Simulation summary

## Sr2NiPt4Sn3 (space group P-4m2)
r2SCAN meta-GGA results
density: 10.3 g/cm^3

## Mg₃Zn₄Al₂ (space group C2/m, #12)
r2SCAN meta-GGA results
volume per atom: 17.3 Å^3/atom

## La3Cu4Ge2 (space group C2/m)
r2SCAN meta-GGA results
bandwidth of hyperbolic dispersion: 0.00 eV
mean imaginary part of the interband dielectric function from 800 to 2500 nm: 32

## AgGa (space group Pnma)
r2SCAN meta-GGA results
bandwidth of hyperbolic dispersion: 0.00 eV
mean imaginary part of the interband dielectric function from 800 to 2500 nm: 49

## Mo₄BeB₃ (space group Pmm2, #25)
r2SCAN meta-GGA results
Re(ε) at 633 nm: -2.2
imaginary part of the dielectric function at 633 nm: 18

## Cs2ThF6 (space group Immm)
r2SCAN meta-GGA results
E_form: -3.85 eV per atom

## Rb₂YOsO₆ (space group Fm-3m, #225)
HSE06 hybrid DFT results
calculated minimum vertical gap between the valence and conduction bands: 1.05 eV

## Bi3O3(AsO4) (space group R3m)
r2SCAN + SOC results
VB spin splitting: 11 meV
linear-in-k valence-band spin-splitting parameter: 0.14 eV Å
conduction-band spin splitting: 370 meV

## KBa₂Ta₃O₁₀ (space group P4/mmm, #123)
r2SCAN meta-GGA results
calculated spin-orbit-corrected direct band-gap energy: 2.83 eV

## Hf₂FeAu (space group P4/mmm, #123)
r2SCAN meta-GGA results
11 component of the elastic stiffness tensor in Voigt notation: 212 GPa
12 component of the elastic stiffness tensor in Voigt notation: 101 GPa
13 component of the elastic stiffness tensor in Voigt notation: 127 GPa
33 component of the elastic stiffness tensor in Voigt notation: 207 GPa
44 component of the elastic stiffness tensor in Voigt notation: 50.9 GPa
66 component of the elastic stiffness tensor in Voigt notation: 39.3 GPa

## CrNi6Al (space group P4/mmm)
r2SCAN meta-GGA results
Cr atomic magnetic moment μ(Cr): 2.32 μ_B

## MoGaGe (space group P3212)
r2SCAN meta-GGA results
bare intraband plasma frequency ħω_p: 2.80 eV
lowest unscreened intraband plasma energy over electric-field directions: 2.42 eV
energy of the lowest plasmon mode: 19.13 eV
total solar absorptance of an opaque surface: 51 %
luminous transmittance of a 10 nm thick film: 20 %
bandwidth of hyperbolic dispersion: 0.00 eV